First-principles data

Within r2SCAN meta-GGA, a Ga atom (bonded to 5 O; to 4 O without the defect; 2.54 Å from the defect) at interstitial H (charge -1; as a hydroxyl; nearest metals Ga at 2.5 Å, In at 2.6 Å, In at 2.9 Å, Ga at 2.9 Å and In at 3.0 Å) in low-density non-crystalline InGaZnO4 (mass density 5.24 g/cm³) (remark: such values missed their lab check; a learned potential made the glass; metals trap two of the electrons, and in HSE06 such forms are almost never as stable as charge +1; includes a lasting rearrangement of the glass; the sign means little, as η is near 1) is found to have a ⁷¹Ga C_Q of 19.9 MHz and an electric field gradient asymmetry parameter of 0.95.